Calculated properties

Task: estimate the HSE06 result for Mg on Al's site next to Sr on La's site in rhombohedral LaAlO3 (space group R-3c) (in its lowest form at each charge) (remark: the pair may not be bound; not checked against measurements).
Answer: transition level above valence band (0/-2) 0.54 eV